Calculated properties

a (100)-oriented rock-salt lead polonide surface (top layer PbPo, then PbPo) was studied in r²SCAN+rVV10, where its surface energy σ equals 0.32 J/m2.

The (10-1) surface of Zn2(BO3)(OH) [P21] (ending in OH over Zn) was studied in DFT-r2SCAN, where its energy of the lowest unoccupied surface state below the CBM equals 0.25 eV and its isotropic surface stress f (tensile positive) equals 2.4 N/m.